1. GaInZnO₄ (R3m, No. 160), point defect Co_{In}: DFT (r2SCAN) minimum Co–O interatomic distance in charge state +1 1.93 Å, Δr(Co) from the lattice site, q = +1 0.02 Å, minimum Co–O interatomic distance in charge state 0 1.98 Å, Δr(Co) from the lattice site, q = 0 0.03 Å, minimum Co–O interatomic distance in charge state -1 2.14 Å, Δr(Co) from the lattice site, q = -1 0.00 Å
2. cubic Sc₂O₃, point defect Co_{Sc}, substitutional site 8a, coordination number 6 with O ligands, mean bond length at the site 2.12 Å: DD-RSH-CAM minimum Co–O interatomic distance in charge state 0 2.04 Å, Δr(Co) from the lattice site, q = 0 0.00 Å, minimum Co–O interatomic distance in charge state -1 2.17 Å, Δr(Co) from the lattice site, q = -1 0.00 Å